[r²SCAN with the coupling to phonons] YAu2 (I4/mmm): electronic specific heat coefficient γ calculated with r2SCAN = 2.96 mJ/(mol K²)
[r²SCAN with the coupling to phonons] Nb2PtSe6 (C2/m): electronic specific heat coefficient γ calculated with r2SCAN = 6.25 mJ/(mol K²)